{"compound": "interstitial H near the interface of amorphous Al2O3 on SnO(001)", "system": "0.4 Å into the amorphous Al2O3 from interface 1, bonded to 1 O at charge +1, bonded to 1 Sn at charge -1", "method": "TASK", "remark": "one site in one model; its depth differs with its charge; the same calculation in HSE06 missed its lab check", "transition level above valence band of SnO (+1/-1) [eV]": 0.43}